First-principles data

formula & system & functional & remark & result \\
\hline
an extra Ge atom in amorphous W50Si20N30 & relaxed from the largest voids, mean over sites & PBEsol on r2SCAN geometries & the same calculation in r2SCAN missed its lab check; a learned potential made the glass; the glass settled further at some sites; some hops end in hardly any well; a lower path may be missing; other atoms move most in some hops; single hops understate the barrier to diffusion & activation energy of the lowest-barrier elementary jump 2.03 eV; solution energy at the easiest hop's saddle against bulk Ge 2.21 eV \\
an extra Bi atom in amorphous TiN & relaxed from the largest voids, mean over sites & PBEsol on r2SCAN geometries & the same calculation in r2SCAN missed its lab check; a learned potential made the glass; other atoms move most in some hops; single hops understate the barrier to diffusion & activation energy of the lowest-barrier elementary jump 2.19 eV; solution energy at the easiest hop's saddle against bulk Bi 4.01 eV \\
Hf atom dissolved interstitially in amorphous NbN & relaxation started from the biggest holes in the network, averaged over sites & RPBE on r2SCAN geometries & the same calculation in r2SCAN missed its lab check; a learned potential made the glass; other atoms move most in some hops; some hops don't start from their lowest state; single hops understate the barrier to diffusion & activation energy of the lowest-barrier elementary jump 2.07 eV; solution energy at the easiest hop's saddle against bulk Hf 0.79 eV \\
Ti atom dissolved interstitially in amorphous Ru$_{46}$W$_{28}$N$_{26}$ & relaxation started from the biggest holes in the network, averaged over sites & RPBE on r2SCAN geometries & the same calculation in r2SCAN missed its lab check; a learned potential made the glass; other atoms move most in some hops; some hops don't start from their lowest state; the glass settled further at some sites; single hops understate the barrier to diffusion & activation energy of the lowest-barrier elementary jump 1.15 eV; solution energy at the easiest hop's saddle against bulk Ti -0.22 eV \\
Sb atom dissolved interstitially in amorphous Ti$_{47}$N$_{33}$O$_{20}$ & relaxation started from the biggest holes in the network, averaged over sites & PBEsol on r2SCAN geometries & the same calculation in r2SCAN missed its lab check; a learned potential made the glass; other atoms move most in some hops; the glass settled further at some sites; single hops understate the barrier to diffusion & activation energy of the lowest-barrier elementary jump 2.43 eV; solution energy at the easiest hop's saddle against bulk Sb 2.74 eV \\
an extra Sb atom in amorphous W2C & relaxed from the largest voids, mean over sites & RPBE on r2SCAN geometries & the same calculation in r2SCAN missed its lab check; a learned potential made the glass; other atoms move most in some hops; single hops understate the barrier to diffusion & activation energy of the lowest-barrier elementary jump 2.24 eV \\
an extra Au atom in amorphous Ta40W35Si25 & relaxed from the largest voids, mean over sites & r2SCAN & this method missed its lab check; a learned potential made the glass; other atoms move most in some hops; the glass settled further at some sites; single hops understate the barrier to diffusion & activation energy of the lowest-barrier elementary jump 1.18 eV; solution energy at the easiest hop's saddle against bulk Au 2.42 eV \\
Y atom dissolved interstitially in amorphous W$_{39}$Si$_{23}$N$_{38}$ & relaxation started from the biggest holes in the network, averaged over sites & RPBE on r2SCAN geometries & the same calculation in r2SCAN missed its lab check; a learned potential made the glass; a lower path may be missing; the glass settled further at some sites; single hops understate the barrier to diffusion & activation energy of the lowest-barrier elementary jump 2.39 eV \\
an extra Y atom in amorphous WSi2 & relaxed from the largest voids, mean over sites & RPBE on r2SCAN geometries & the same calculation in r2SCAN missed its lab check; a learned potential made the glass; other atoms move most in some hops; single hops understate the barrier to diffusion & activation energy of the lowest-barrier elementary jump 1.56 eV; solution energy at the easiest hop's saddle against bulk Y 0.50 eV \\
Zn atom dissolved interstitially in amorphous Ta$_{40}$W$_{35}$Si$_{25}$ & relaxation started from the biggest holes in the network, averaged over sites & r2SCAN & this method missed its lab check; a learned potential made the glass; other atoms move most in some hops; some hops don't start from their lowest state; the glass settled further at some sites; single hops understate the barrier to diffusion & activation energy of the lowest-barrier elementary jump 1.24 eV; solution energy at the easiest hop's saddle against bulk Zn 2.01 eV \\
P atom dissolved interstitially in amorphous W$_{50}$Si$_{20}$N$_{30}$ & relaxation started from the biggest holes in the network, averaged over sites & r2SCAN & this method missed its lab check; a learned potential made the glass; single hops understate the barrier to diffusion & activation energy of the lowest-barrier elementary jump 1.40 eV; solution energy at the easiest hop's saddle against bulk P 1.55 eV \\
Au atom dissolved interstitially in amorphous Ni$_{50}$Ta$_{50}$ & relaxation started from the biggest holes in the network, averaged over sites & PBEsol on r2SCAN geometries & the same calculation in r2SCAN missed its lab check; a learned potential made the glass; other atoms move most in some hops; single hops understate the barrier to diffusion & activation energy of the lowest-barrier elementary jump 2.34 eV \\
P atom dissolved interstitially in amorphous Ru$_{72}$B$_{28}$ & relaxation started from the biggest holes in the network, averaged over sites & RPBE on r2SCAN geometries & the same calculation in r2SCAN missed its lab check; a learned potential made the glass; some hops end in hardly any well; single hops understate the barrier to diffusion & activation energy of the lowest-barrier elementary jump 1.37 eV \\
Sn atom dissolved interstitially in amorphous Ti$_{35}$Al$_{15}$N$_{50}$ & relaxation started from the biggest holes in the network, averaged over sites & RPBE on r2SCAN geometries & the same calculation in r2SCAN missed its lab check; a learned potential made the glass; other atoms move most in some hops; single hops understate the barrier to diffusion & activation energy of the lowest-barrier elementary jump 1.83 eV; solution energy at the easiest hop's saddle against bulk Sn 3.71 eV \\
an extra La atom in amorphous Ta4N & relaxed from the largest voids, mean over sites & RPBE on r2SCAN geometries & the same calculation in r2SCAN missed its lab check; a learned potential made the glass; single hops understate the barrier to diffusion & activation energy of the lowest-barrier elementary jump 3.14 eV; solution energy at the easiest hop's saddle against bulk La 5.21 eV \\
Pd atom dissolved interstitially in amorphous W$_{50}$Si$_{20}$N$_{30}$ & relaxation started from the biggest holes in the network, averaged over sites & RPBE on r2SCAN geometries & the same calculation in r2SCAN missed its lab check; a learned potential made the glass; other atoms move most in some hops; single hops understate the barrier to diffusion & activation energy of the lowest-barrier elementary jump 1.37 eV; solution energy at the easiest hop's saddle against bulk Pd 1.49 eV \\
In atom dissolved interstitially in amorphous W$_4$N & relaxation started from the biggest holes in the network, averaged over sites & r2SCAN & this method missed its lab check; a learned potential made the glass; a lower path may be missing; other atoms move most in some hops; single hops understate the barrier to diffusion & activation energy of the lowest-barrier elementary jump 2.71 eV \\
Au atom dissolved interstitially in amorphous TiB$_2$ & relaxation started from the biggest holes in the network, averaged over sites & PBEsol on r2SCAN geometries & the same calculation in r2SCAN missed its lab check; a learned potential made the glass; the glass settled further at some sites; some hops end in hardly any well; single hops understate the barrier to diffusion & activation energy of the lowest-barrier elementary jump 2.55 eV; solution energy at the easiest hop's saddle against bulk Au 3.19 eV \\